When trigonal zirconium tantalum niobium nitride (ZrTa3Nb4N8) (P3m1) (+1.5% biaxial strain parallel to (0001)) is calculated with WC, the density of states within about 0.4 eV of the Fermi level is 0.257 states/eV per atom.
When trigonal NiMn2S2Se (P3m1) is calculated with GGA-PBEsol (remark: doubtful), the net magnetic moment is 1.2 μB per atom.